Computed values

tetragonal TlInTe2(110)/cubic Ge(111) by r2SCAN+rVV10 with HSE06 band edges → valence band discontinuity ΔEv (positive if higher in TlInTe2) -0.747 eV, conduction band discontinuity ΔEc (positive if higher in TlInTe2) -0.506 eV
P63/mmc MoS2(0001) on Fdd2 PtF4(010), fit 2 by r2SCAN+rVV10 → work of separation W_sep 0.510 J/m2, shortest film–substrate distance 2.73 angstrom, interface dipole potential -3.69 eV